With hybrid DFT (HSE06), we obtain for the (110) surface of Pd2AgSb (Fm-3m) (4.6 Å film) a N(E) within ~0.2 eV of EF of 0.372 states/eV per atom. With DFT (r2SCAN), we obtain for a (100)-oriented surface of Au3In4Sn2 (I-4m2, tetragonal) (9.3 Å slab) a WF of 4.39 eV. Calculations on Au substituting for Ge in Ag2GeSiTe4 (Fmm2) (1 in 4) with r2SCAN+D3(BJ) (remark: doubtful) yield a substitution energy E_sub of 0.07 eV. With DFT (r2SCAN), we obtain for a neutral rubidium-site vacancy (site 3 of 3) in FrRb3Se2 (P-4m2, tetragonal) (24-atom simulation cell) a net μ_spin per cell of 1 μ_B and a largest atomic spin magnetic moment of 0.177 μ_B. Calculations on Cr substituting for Mn (next to 6 Co and 6 Mn) in MnFe2Co2 (P3m1) (25% Cr) with DFT-PBEsol yield a unit-cell parameter a of 2.440 angstrom, a c lattice constant of 19.46 angstrom, a ⟨dNN⟩ (dopant site, 12-fold coordination) of 2.437 angstrom and a per-atom volume change ΔV/V0 of 0.471 %. With hybrid DFT (HSE06), we obtain for substitutional cerium on the lanthanum site in LaNbO4 (I4_1/a, tetragonal) (25% Ce doping) a net μ_spin per cell of 1 μ_B and a largest atomic spin magnetic moment of 0.951 μ_B. With DFT (r2SCAN), we obtain for a neutral gold-site vacancy in Ni2AuGa (P4/mmm, tetragonal) (32-atom simulation cell) a N(E) within ~0.4 eV of EF of 0.728 states/eV per atom. With BLYP, we obtain for a (100)-oriented surface of LaNiAs2 (P4/nmm, tetragonal) (7.9 Å slab) a WF of 3.02 eV. Calculations on a neutral iron-on-silicon antisite in ZrFe2Si (Fm-3m, cubic) (32-atom simulation cell) with DFT (r2SCAN) (remark: doubtful: the moment doesn't fit the electron count, so bands are partly filled on this k-mesh) yield a net μ_spin per cell of 5.158 μ_B and a largest atomic spin magnetic moment of 3.275 μ_B. Calculations on substitutional platinum on the palladium site in ScPd2Zn3 (P6/mmm, hexagonal) (25% Pt doping) with DFT (r2SCAN) yield a unit-cell parameter a of 5.083 angstrom, a c lattice constant of 4.295 angstrom, a ⟨dNN⟩ (dopant site, 12-fold coordination) of 2.769 angstrom and a per-atom volume change ΔV/V0 of 0.112 %. Calculations on substitutional chromium on the iron site in ZrFe3B2 (P6/mmm, hexagonal) (on 1 of 18 sublattice sites) with DFT-PBEsol yield a N(E) within ~0.4 eV of EF of 0.836 states/eV per atom, a degree of spin polarisation around EF of -31.08 %, a net μ_spin per cell of 15.25 μ_B and a largest atomic spin magnetic moment of 1.021 μ_B. With HSE12s, we obtain for Zr3NbCu2 (P4/mmm, tetragonal) a calculated energy band gap of 0.00 eV.